Computed values

Crystal; Symmetry; Functional; Result
Ga2Sn3Br8; C2/m; r2SCAN+rVV10; "mean net atomic charge of Ga from Bader analysis 0.67 e; mean net atomic charge of Sn from Bader analysis 1.17 e; mean net atomic charge of Br from Bader analysis -0.61 e"
La2In; P-6m2; DFT (r2SCAN); "mean net atomic charge of La from Bader analysis 0.89 e; mean net atomic charge of In from Bader analysis -1.79 e"
Mn2HfSe6; C2/m; r2SCAN+rVV10; "mean net atomic charge of Mn from Bader analysis 1.15 e; mean net atomic charge of Hf from Bader analysis 2.06 e; mean net atomic charge of Se from Bader analysis -0.73 e"
NaVP2S6; Fdd2; DFT (r2SCAN); "mean net atomic charge of Na from Bader analysis 0.88 e; mean net atomic charge of V from Bader analysis 1.55 e; mean net atomic charge of P from Bader analysis 1.31 e; mean net atomic charge of S from Bader analysis -0.84 e"
TlAl(SO4)2; P-3m1; DFT (r2SCAN); "mean net atomic charge of Tl from Bader analysis 0.90 e; mean net atomic charge of Al from Bader analysis 2.65 e; mean net atomic charge of S from Bader analysis 4.18 e; mean net atomic charge of O from Bader analysis -1.49 e"
PdCrTaO6; P4_2nm; r2SCAN+U; "mean net atomic charge of Pd from Bader analysis 1.58 e; mean net atomic charge of Cr from Bader analysis 1.95 e; mean net atomic charge of Ta from Bader analysis 3.04 e; mean net atomic charge of O from Bader analysis -1.10 e"
AgMg3Se4; Pm-3m; DFT (r2SCAN); "mean net atomic charge of Ag from Bader analysis 0.43 e; mean net atomic charge of Mg from Bader analysis 1.69 e; mean net atomic charge of Se from Bader analysis -1.37 e"
Sc3Rh4As4; Immm; DFT (r2SCAN); "mean net atomic charge of Sc from Bader analysis 1.61 e; mean net atomic charge of Rh from Bader analysis -0.53 e; mean net atomic charge of As from Bader analysis -0.67 e"
VMnCo4Si2; R-3m; DFT (r2SCAN); "mean net atomic charge of V from Bader analysis 1.09 e; mean net atomic charge of Mn from Bader analysis 0.64 e; mean net atomic charge of Co from Bader analysis -0.43 e; mean net atomic charge of Si from Bader analysis -0.01 e"
La3CuGe; C2/m; DFT (r2SCAN); "mean net atomic charge of La from Bader analysis 1.00 e; mean net atomic charge of Cu from Bader analysis -1.18 e; mean net atomic charge of Ge from Bader analysis -1.83 e"
TlInBi; P-6m2; r2SCAN+rVV10; "mean net atomic charge of Tl from Bader analysis 0.12 e; mean net atomic charge of In from Bader analysis 0.10 e; mean net atomic charge of Bi from Bader analysis -0.22 e"
SrPbCdO4; P2/m; DFT (r2SCAN); "mean net atomic charge of Sr from Bader analysis 1.59 e; mean net atomic charge of Pb from Bader analysis 2.05 e; mean net atomic charge of Cd from Bader analysis 1.29 e; mean net atomic charge of O from Bader analysis -1.23 e"
W3Al2Si4; C2; DFT (r2SCAN); "mean net atomic charge of W from Bader analysis -0.62 e; mean net atomic charge of Al from Bader analysis 1.94 e; mean net atomic charge of Si from Bader analysis -0.50 e"
C8H8Ag2N6O11Zn; P-1; r2SCAN+rVV10; "mean net atomic charge of Ag from Bader analysis 0.67 e; mean net atomic charge of Zn from Bader analysis 1.42 e; mean net atomic charge of C from Bader analysis 1.12 e; mean net atomic charge of O from Bader analysis -1.25 e; mean net atomic charge of N from Bader analysis -0.52 e; mean net atomic charge of H from Bader analysis 0.65 e"
K2TeOF4; Cmcm; DFT (r2SCAN); "mean net atomic charge of K from Bader analysis 0.91 e; mean net atomic charge of Te from Bader analysis 2.54 e; mean net atomic charge of O from Bader analysis -1.21 e; mean net atomic charge of F from Bader analysis -0.79 e"
manganese tetrafluoride (MnF4); Pnma; r2SCAN+U+rVV10; "mean net atomic charge of Mn from Bader analysis 2.25 e; mean net atomic charge of F from Bader analysis -0.56 e"